crystal & case & functional & remark & result \\
\hline
hydrogen-passivated Si$_{0.5}$Ge$_{0.5}$(100)-2×1 surface (one H on each dimer atom) & In atom (in CH3In; bonded to C, and to 2 Ge of the surface) of reacted InMe3 (split into CH3In (on Ge) and 2 × CH3 (on Si)), areal coverage of 0.82 per square nanometer & PBEsol ΔSCF on r2SCAN+rVV10 geometries & not checked against measurements; one random arrangement of the alloy; other products may be lower & indium 3d5/2 core-electron binding energy relative to that of In bonded to 3 C in an isolated In(CH₃)₃ molecule -1.30 eV \\
bare amorphous InGaZnO$_4$ substrate & In atom (in C4H10In; bonded to 2 C, and to 2 O of the surface) of reacted InEt3 (split into C4H10In (on O) and C2H5 (on In)), areal coverage of 0.86 per square nanometer & PBEsol ΔSCF on r2SCAN+rVV10 geometries & not checked against measurements; one small patch, and a learned potential made the glass; other products may be lower & core-level In 3d5/2 binding-energy shift (relative to In bonded to 3 C in gaseous InEt3) -0.08 eV \\
fluorinated bixbyite In$_2$O$_3$(111) with a bridging fluorine density of 3.4 × 10¹⁴ cm⁻² & surface In atom (bonded to 5 O and F; 1.3 Å below the surface's top heavy atom; one of 3 alike) & PBEsol ΔSCF on r2SCAN+rVV10 geometries & its lab check passed, but had no case like this & indium 3d5/2 core-electron binding energy shift (ΔCEBE) from the same level in the substrate 0.27 eV \\
bare Si(100), with buckled dimers (p(2×2)) & In atom (bonded to 3 C, and to Si of the surface) of intact adsorbed InMe3, coverage 0.85 per nm² & PBEsol ΔSCF on r2SCAN+rVV10 geometries & not checked against measurements; at best metastable, as a reacted form is lower & indium 3d5/2 core-electron binding energy relative to that of In bonded to 3 C in an isolated In(CH₃)₃ molecule -2.74 eV \\
bare InP(110) & surface In atom (bonded to 3 P, and to O of the adsorbate; 0.5 Å below the adsorbate-free surface's top heavy atom) beside intact adsorbed acetic acid, coverage 0.68 per nm² & PBEsol ΔSCF on r2SCAN+rVV10 geometries & its lab check passed, but had no case like this & indium 3d5/2 core-electron binding energy shift (ΔCEBE) from the same level in the substrate 0.09 eV \\
β-Si$_3$N$_4$ (0001) with surface densities of 6.0 nm⁻² for NH$_2$ and 6.0 nm⁻² for NH & In atom (bonded to 3 C, and to N of the surface) of intact adsorbed InMe3, areal coverage of 0.67 per square nanometer & PBEsol ΔSCF on r2SCAN+rVV10 geometries & not checked against measurements & indium 3d5/2 core-electron binding energy relative to that of In bonded to 3 C in an isolated In(CH₃)₃ molecule -2.86 eV \\
fluorinated m-HfO$_2$(-111) slab with 18.3 F atoms per nm² of surface & In atom (in C2H6In; bonded to 2 C, and to 2 F of the surface) of reacted InMe3 (split into C2H6In (on F) and CH3 (on Hf)), areal coverage of 0.76 per square nanometer & HSE06 ΔSCF on r2SCAN+rVV10 geometries & not checked against measurements; the surface is metastable, as it has a lower form; other products may be lower & indium 3d5/2 core-electron binding energy relative to that of In bonded to 3 C in an isolated In(CH₃)₃ molecule 1.71 eV \\
bare Co(0001) & In atom (in CH3In; bonded to C, and to 3 Co of the surface) of reacted InMe3 (split into CH3In (on Co) and 2 × CH3 (on Co)), coverage 1.19 per nm² & PBEsol ΔSCF on r2SCAN+rVV10 geometries & not checked against measurements; other products may be lower & core-level In 3d5/2 binding-energy shift (relative to In bonded to 3 C in gaseous InMe3, after adding the adsorbate-free surface's work function) -1.43 eV \\